DFT results

TaMn4Ru (F-43m), Ag_Ru defect, 1 in 4 | DFT (r2SCAN) | cell length a: 6.654 angstrom | average distance from the dopant site to its 16 nearest neighbors: 2.799 angstrom | ΔV_atom/V_atom: 0.943 %